Computed values

| Compound | Space group | System | Method | Lowest optical phonon at the zone centre (negative if imaginary) [cm⁻¹] |
|---|---|---|---|---|
| SrCuAgGeSSe3 | P1 | - | DFT (PBEsol) | 22.91 |
| Ta5Pd2 | I4/mmm | - | r2SCAN meta-GGA | 68.19 |
| Ta2GaC MAX phase | P63/mmc | +1.2% biaxial strain in the (0001) plane | r2SCAN meta-GGA | 64.10 |
| Nb3Co | Fm-3m | - | DFT-LDA | 179.2 |